Simulation summary

According to r²SCAN+rVV10, the H$_{2}$O/m-HfO$_{2}$($\bar{1}$11) adsorption system, fluorinated surface with 18.3 fluorine atoms/nm² (coverage 0.76 per nm², intact) (remark: the surface is metastable, as it has a lower form; a bond of the surface opens) has a shortest bond from adsorbate O to surface Hf of 2.27 angstrom, a shortest O-H···F hydrogen bond length, from adsorbate H to acceptor F of 1.68 angstrom and a largest change in O-H bond length on adsorption of 0.019 angstrom.
At the rev-vdW-DF2 level, SiHOCH3 adsorbed on Si-terminated HfSi(210) (axes b < c < a) shows a shortest O–Hf bond length between adsorbate and surface of 2.17 angstrom, a minimum Si-Si bond length between adsorbate and surface of 2.45 angstrom, a shortest Si–Hf bond length between adsorbate and surface of 2.63 angstrom, an adsorbate C–H bond length of 1.10 angstrom, an adsorbate C–O bond length of 1.44 angstrom and an adsorbate O–Si bond length of 1.81 angstrom.